Relaxed structures from a DFT study of In on Hf's site near the interface of amorphous HfO2 on amorphous InGa3Zn2O8

They can include metastable forms and reference structures, such as a clean host or a free molecule. Learned potentials proposed many of the starting structures, and made any amorphous part.

A periodic cell (Ga60Hf79In21O320Zn40, net moment 1 μB), relaxed in HSE06:
520
Lattice="11 11 0 -11 11 0 0 0 25.96" pbc="T T T"
O -4.745 8.404 0.014
O 6.249 8.41 0.016
Ga 0.856 4.857 0.166
Ga 0.855 15.847 0.164
O 0.633 1.351 0.4
O 0.636 12.343 0.4
Ga -9.21 9.367 0.561
Ga 1.794 9.374 0.565
O 4.5 5.755 0.736
O -6.725 10.992 0.664
O 4.292 10.992 0.667
O 4.5 16.752 0.734
O -0.732 5.859 0.935
O 0.455 8.125 0.857
O -7.576 8.462 0.908
O 3.424 8.465 0.91
O -0.736 16.846 0.933
O 0.467 19.106 0.85
Zn -6.24 12.893 0.992
Zn 4.765 12.894 0.992
In -1.248 2.445 1.108
In -1.246 13.437 1.105
O -3.287 9.967 1.292
O 7.714 9.966 1.291
O 1.814 16.515 1.65
O 1.815 5.523 1.651
O -3.826 5.855 1.705
Zn -3.709 11.851 1.686
Zn 7.294 11.851 1.69
O -3.824 16.851 1.702
Zn -3.936 7.971 1.777
Zn 7.069 7.968 1.773
In -1.218 9.796 1.827
In 9.78 9.804 1.824
O -9.96 10.379 1.954
O 1.049 10.381 1.964
Ga -6.516 9.776 2.089
Ga 4.497 9.777 2.091
Ga -9.598 12.296 2.146
Ga 1.406 12.293 2.147
O -4.784 13.619 2.14
O 6.217 13.626 2.14
Zn -5.303 15.578 2.073
Zn 5.693 15.582 2.072
O -7.851 13.033 2.19
O 3.154 13.03 2.19
Ga 0.503 6.782 2.256
Ga 0.5 17.775 2.253
O -1.996 18.784 2.35
O 0.589 3.032 2.402
In 3.461 6.768 2.445
O -2.005 7.782 2.357
O 0.593 14.027 2.399
In 3.455 17.766 2.444
Ga -2.112 5.63 2.532
O -1.644 11.849 2.466
O 9.345 11.859 2.474
Ga -2.113 16.616 2.529
O -2.09 3.739 2.555
O -2.094 14.727 2.551
Zn 2.605 3.852 2.696
Zn 2.608 14.848 2.694
O -5.793 8.079 2.857
O 5.214 8.081 2.857
O -5.235 11.049 2.969
O 5.778 11.056 2.977
O 1.72 7.853 3.135
O 1.713 18.848 3.138
O 4.216 4.913 3.365
O 4.215 15.914 3.365
O -0.41 5.805 3.542
O -7.664 10.167 3.479
O 3.351 10.169 3.484
O -0.412 16.796 3.539
Zn -3.451 13.871 3.613
Zn 7.547 13.887 3.608
Ga -9.498 9.654 3.727
Ga 1.521 9.655 3.732
Zn -6.958 12.01 3.706
Zn 4.055 12.015 3.708
Ga 0.146 4.078 3.886
Ga 0.15 15.072 3.884
O -0.719 9.634 3.98
O -0.711 20.639 3.973
O -9.835 11.757 4.085
O 1.171 11.752 4.091
O -2.811 6.05 4.303
O -2.815 17.05 4.295
In -1.967 7.961 4.502
Ga -4.264 10.65 4.451
Ga 6.746 10.65 4.462
In -0.918 11.783 4.497
In 10.082 11.789 4.501
In -1.961 18.959 4.491
O 1.881 4.291 4.563
O 1.883 15.282 4.565
Ga -5.57 7.876 4.705
Ga 5.435 7.877 4.708
O -3.921 8.887 4.687
O 7.085 8.886 4.683
O 3.474 6.907 4.875
O -2.989 11.973 4.911
O 8.025 11.957 4.947
O 3.468 17.9 4.879
O -0.756 2.965 5.038
O -0.754 13.957 5.031
O -4.395 14.568 5.092
O 6.604 14.568 5.091
Ga 3.447 5.064 5.152
Ga 3.449 16.055 5.153
O -7.326 12.964 5.278
O 3.684 12.973 5.277
Ga -3.783 5.193 5.553
O 1.608 9.29 5.583
Ga -3.784 16.195 5.551
O 1.6 20.3 5.581
O -5.103 6.438 5.709
O 5.896 6.439 5.714
O -5.149 11.248 5.95
O 5.863 11.24 5.965
In -9.105 12.256 6.02
In 1.905 12.26 6.018
Ga 2.762 8.023 6.127
Ga 2.75 19.027 6.116
Zn -5.947 13.922 6.158
Zn 5.068 13.912 6.17
O -6.438 8.694 6.327
O 4.571 8.692 6.337
O -1.274 18.901 6.446
O -1.288 7.9 6.467
O -0.198 0.33 6.562
O -0.204 11.318 6.552
Zn 0.013 9.313 6.684
Ga -3.577 12.132 6.725
Zn 0.006 20.323 6.687
Ga -0.557 3.399 6.803
O 4.058 4.541 6.828
Ga 7.436 12.098 6.76
Ga -0.559 14.405 6.794
O 4.07 15.54 6.83
Ga -6.271 10.385 7.088
Ga 4.745 10.377 7.104
O 1.047 2.645 7.323
O -0.446 5.148 7.286
O -3.039 5.17 7.264
O 1.035 13.632 7.322
O -0.462 16.148 7.279
O -3.055 16.192 7.267
Zn -5.372 7.222 7.403
Zn 5.665 7.235 7.413
O -7.98 11.009 7.382
O 3.036 11.015 7.376
O -1.934 13.338 7.545
O -1.911 2.336 7.583
Ga -1.857 6.583 7.616
O -4.697 13.333 7.562
O 6.319 13.322 7.574
Ga -1.882 17.618 7.615
O 2.06 7.401 7.704
O -2.721 10.771 7.717
O 2.045 18.428 7.7
O 8.303 10.766 7.782
O -3.617 7.607 8.233
O 7.411 7.651 8.22
Ga -1.124 11.663 8.154
Ga 9.905 11.655 8.194
Zn 0.955 5.864 8.268
Zn 0.922 16.898 8.264
O 0.462 9.76 8.638
O -5.23 10.368 8.584
O 5.784 10.397 8.6
In -3.316 3.61 8.682
In -3.317 14.618 8.676
O 0.414 20.799 8.663
Ga 4.211 4.675 8.761
Ga -3.558 9.408 8.759
Ga 7.449 9.415 8.847
Ga 4.198 15.674 8.764
O -6.465 6.666 8.891
O 4.553 6.665 8.889
Ga -8.8 10.345 8.897
Ga 2.222 10.343 8.889
Zn 1.78 2.652 9.029
Zn 1.777 13.652 9.023
O -0.819 6.866 9.241
Zn 5.466 12.549 9.186
Zn -5.538 12.581 9.179
O -7.233 13.887 9.155
O 3.772 13.882 9.151
O -0.795 17.898 9.205
Ga 2.865 7.393 9.441
Ga 2.843 18.396 9.436
O -4.995 15.643 9.543
O 6.011 15.657 9.543
O 2.385 5.457 9.594
O -7.551 9.182 9.586
O 3.468 9.178 9.577
O 2.37 16.462 9.58
Ga -0.24 8.667 9.978
O -2.027 9.292 9.975
O -9.051 11.782 9.97
O 1.954 11.772 9.967
O -1.09 11.968 9.976
O 9.905 11.996 10.025
Ga -0.274 19.684 10.01
O 8.95 9.326 10.116
O -3.824 13.065 10.084
O 7.177 13.069 10.1
In -4.668 6.647 10.165
In 6.327 6.635 10.194
O -4.565 8.821 10.442
O -2.135 15.175 10.413
O -2.177 4.214 10.458
O 6.43 8.827 10.47
O 1.361 7.804 10.604
Ga -6.117 9.898 10.63
O 1.346 18.818 10.598
Ga -1.439 5.881 10.731
Ga 4.876 9.887 10.67
O -6.181 11.71 10.738
Ga -1.436 16.863 10.674
O 1.125 3.155 10.767
O 4.818 11.706 10.764
O 1.144 14.148 10.767
Ga 8.313 11.943 11.008
Ga -2.664 11.968 10.993
Zn -10.52 11.431 11.127
Zn 0.465 11.416 11.095
In -7.689 12.992 11.22
In 3.299 12.994 11.214
O -2.844 17.861 11.158
O -2.846 6.915 11.271
Ga 1.858 4.811 11.391
Ga 1.85 15.819 11.383
Ga -2.999 8.884 11.529
Zn -3.706 14.488 11.588
Zn 7.263 14.476 11.587
O 3.533 4.008 11.712
O -0.017 5.307 11.71
Ga 7.957 8.808 11.666
O 3.531 15.019 11.692
O -0.012 16.322 11.688
O 0.05 9.561 11.817
O 0.089 20.585 11.839
O -5.879 6.644 11.857
O 5.103 6.652 11.877
In -0.689 3.128 12.069
O -3.188 10.633 12.134
In -0.671 14.145 12.08
O 7.688 10.692 12.195
O -6.4 9.415 12.37
O 4.549 9.363 12.381
O -2.559 13.122 12.449
Ga 4.743 5.036 12.54
Ga 1.142 8.026 12.49
O 8.393 13.101 12.495
Ga 4.726 16.037 12.537
Ga 1.149 19.025 12.488
O -0.002 1.26 12.815
O 2.11 6.293 12.823
O 0.04 12.262 12.786
O 2.125 17.302 12.816
O -8.175 11.927 12.922
O 2.868 11.95 12.944
O -4.759 15.1 12.991
O 6.228 15.106 12.989
Zn -5.352 8.024 13.143
Zn 5.715 8.044 13.188
O -3.332 8.067 13.232
O 1.262 3.663 13.373
O -0.382 7.376 13.413
O 7.62 8.246 13.356
Zn -0.66 10.45 13.43
O 1.248 14.677 13.378
O -0.383 18.408 13.41
Zn 10.386 10.394 13.461
Zn -7.5 10.213 13.629
Zn 3.48 10.209 13.622
O -1.295 4.199 13.823
O -1.31 15.248 13.807
Hf 0.287 5.474 13.885
Hf 0.267 16.516 13.878
O 2.125 8.603 14.035
O 2.144 19.607 14.028
Hf 1.568 1.872 14.136
In -3.616 11.822 14.098
Hf 7.416 11.786 14.086
Hf 1.579 12.884 14.132
O 4.306 5.229 14.381
O 4.302 16.231 14.374
Zn -2.063 18.462 14.527
Hf 3.193 6.917 14.71
Zn -1.86 7.508 14.666
O -2.035 10.629 14.739
O 8.929 10.672 14.72
O -5.32 13.02 14.736
O 5.744 13.014 14.722
Hf 3.188 17.919 14.717
O -6.034 7.896 14.934
O 4.933 7.928 14.965
O 0.569 10.803 15.027
O -10.467 10.79 15.052
Hf -5.26 14.998 15.063
Hf 5.734 15.001 15.06
O -4.986 10.56 15.316
O 6.136 10.604 15.268
O 8.471 13.12 15.334
O 1.68 5.67 15.379
O -2.451 13.197 15.401
O 1.676 16.684 15.375
O -7.745 10.583 15.518
O 3.312 10.566 15.521
O -7.991 13.42 15.523
O 3.061 13.433 15.505
O -3.672 5.037 15.609
O -0.899 5.923 15.63
O -3.686 16.064 15.625
O -0.9 16.965 15.618
O 0.386 2.18 15.777
Hf -1.865 4.065 15.82
O 0.455 13.15 15.804
Hf -1.874 15.101 15.816
O -3.02 7.971 16.083
Hf 1.579 9.465 16.14
Hf -1.064 11.842 16.096
Hf 9.934 11.835 16.109
Hf -6.404 11.953 16.129
Hf 4.609 11.972 16.118
Hf -9.424 9.457 16.165
O -3.03 18.899 16.151
Hf 6.173 8.846 16.431
Hf -4.848 8.863 16.446
O 2.712 7.679 16.593
O 2.737 18.701 16.594
O -0.012 8.101 16.675
O 0.006 19.104 16.728
O 5.411 14.938 17.048
O -0.039 4.112 17.068
Hf 0.695 6.199 17.093
O -5.594 14.946 17.053
O -0.045 15.105 17.055
Hf 0.669 17.185 17.083
Hf 1.819 2.977 17.164
Hf 1.839 13.976 17.16
O -0.898 10.375 17.505
O 10.1 10.376 17.504
O -5.516 7.159 17.551
O 5.488 7.174 17.556
O -5.068 12.193 17.635
O 5.953 12.194 17.616
O -2.557 4.259 17.728
Hf -1.87 8.504 17.743
O -2.551 15.273 17.742
Hf -4.164 5.587 17.82
Hf -4.154 16.597 17.819
Hf -1.864 19.481 17.751
O -1.481 1.83 17.88
O -6.078 9.692 17.938
O -3.533 9.663 17.925
O 4.939 9.697 17.913
O 7.485 9.676 17.908
O -8.867 10.106 17.899
O 2.145 10.093 17.886
O -1.459 12.816 17.91
O -7.519 12.874 17.915
O 3.505 12.856 17.887
O 2.176 4.82 18.019
O 2.171 15.824 18.013
Hf -7.314 8.056 18.448
Hf 3.69 8.065 18.431
O 1.029 1.77 18.576
O -2.757 6.838 18.648
O 1.072 12.785 18.59
O -2.761 17.836 18.689
Hf -5.736 13.825 18.813
Hf 5.274 13.814 18.814
Hf -0.942 3.641 18.91
O -0.244 5.755 18.916
Hf -0.94 14.629 18.907
O -0.244 16.752 18.919
O 1.657 7.498 18.974
O 1.664 18.504 18.992
Hf -4.607 10.929 19.227
Hf 6.408 10.921 19.214
Hf 10.076 11.421 19.249
Hf -0.932 11.407 19.26
Hf -8.338 11.494 19.331
Hf 2.672 11.489 19.316
O -4.911 15.735 19.448
O 6.09 15.728 19.445
O -0.864 8.426 19.536
O -0.864 19.418 19.553
O 3.833 6.436 19.669
O 3.836 17.423 19.671
O -4.1 13.08 19.814
O 6.912 13.077 19.808
Hf 1.777 5.612 19.925
Hf 1.775 16.612 19.922
O -6.385 11.924 20.004
O 4.628 11.921 19.986
O -7.748 9.405 20.096
O 3.261 9.4 20.084
O -2.651 10.795 20.114
O 8.365 10.794 20.111
O -10.231 10.776 20.185
O 0.781 10.77 20.175
O 0.727 3.893 20.332
O -2.14 4.525 20.277
O 0.733 14.892 20.334
O -2.127 15.509 20.294
Hf -1.543 6.503 20.439
O -6.82 14.437 20.444
O 4.187 14.428 20.441
O -1.136 2.076 20.456
Hf 0.971 8.761 20.502
O -1.118 13.061 20.466
Hf -1.543 17.492 20.45
Hf 0.961 19.761 20.514
O -4.873 9.743 20.936
O 6.138 9.739 20.92
O -8.646 12.597 21.142
O 2.374 12.577 21.141
Hf 4.73 5.32 21.186
Hf 4.727 16.312 21.191
O 0.405 6.791 21.266
O -2.956 7.681 21.311
Hf -3.426 14.272 21.28
Hf 7.587 14.268 21.278
O 0.405 17.783 21.274
O -2.942 18.682 21.33
Hf 0.552 2.28 21.535
Hf 0.574 13.272 21.523
O 2.652 5.596 21.75
O 2.653 16.59 21.749
Hf -2.913 9.624 21.799
Hf 8.099 9.627 21.8
Hf -6.639 9.046 21.872
Hf 4.372 9.047 21.864
O -0.746 9.463 21.924
O -0.735 20.463 21.937
O -4.375 4.91 21.991
O -5.724 7.178 22.011
O 5.279 7.182 22.011
Hf -6.8 13.005 22.005
Hf 4.212 12.998 22.003
O -4.378 15.916 21.995
O 2.278 8.44 22.138
O 2.275 19.433 22.148
O -1.874 5.731 22.489
O -6.775 10.962 22.534
O 4.247 10.96 22.532
O -4.792 13.155 22.517
O 6.223 13.152 22.512
O -1.879 16.726 22.512
O -2.306 2.811 22.916
Hf -3.779 6.684 22.945
O -2.319 13.798 22.915
O -6.775 14.97 22.905
O 4.23 14.964 22.903
Hf -3.78 17.69 22.955
O 0.475 3.463 23.131
Hf 1.627 6.774 23.072
O 0.482 14.447 23.127
Hf 1.623 17.764 23.074
O 0.418 0.935 23.243
O 0.424 11.924 23.238
O -3.85 8.72 23.465
O 7.137 8.734 23.458
O -2.347 10.746 23.48
O 8.664 10.745 23.486
Hf -0.357 10.147 23.726
Hf -0.342 21.146 23.739
Hf -1.336 4.36 23.84
Hf -1.327 15.333 23.831
O 0.342 8.216 23.977
O -6.747 8.925 24.019
O 4.252 8.922 24.014
O -7.84 12.711 24.029
O 3.17 12.705 24.023
O 0.34 19.206 23.979
O 3.085 6.361 24.412
Hf -3.908 13.226 24.41
Hf 7.099 13.224 24.41
O 3.088 17.355 24.411
O 0.295 5.797 24.498
O -5.225 5.973 24.467
O 5.771 5.975 24.47
O 0.291 16.786 24.498
Hf -7.081 10.862 24.565
Hf 3.932 10.859 24.565
Hf 1.265 2.175 24.675
O -2.562 6.678 24.742
O -4.923 11.323 24.708
O 6.088 11.324 24.709
Hf 1.273 13.159 24.674
Hf 4.13 4.491 24.78
Hf 4.13 15.486 24.779
O -2.584 17.719 24.759
O -2.986 3.981 24.998
O -9.083 10.308 24.97
O 1.933 10.319 24.979
O -2.981 14.983 24.994
Hf -3.515 9.938 25.128
Hf 7.491 9.935 25.126
Hf -0.818 7.365 25.385
Hf -6.387 7.458 25.357
Hf 4.611 7.462 25.36
O -5.587 14.023 25.412
O 5.416 14.019 25.409
Hf -0.82 18.358 25.387
O -0.339 3.503 25.527
O 2.318 3.826 25.466
O -1.412 9.422 25.483
O -0.335 14.489 25.523
O 2.319 14.817 25.463
O -1.4 20.426 25.492
Zn -3.787 5.52 25.797
Zn -3.783 16.52 25.794
O -2.785 12.351 25.894
O 8.219 12.357 25.899
